crystal  symmetry  functional  width of hyperbolic range [eV]  mean interband ε2 from 800 to 2500 nm
orthorhombic YMgGaSn  Pmmm  r²SCAN  0.00  31